## Ag7Cu in No. 139
vdW-DF3-opt1 results
DOS within ~0.4 eV of EF: 0.279 states/eV per atom

## MgY4Ga3 in No. 123
r²SCAN+D3(BJ) results
DOS within ~0.4 eV of EF: 0.500 states/eV per atom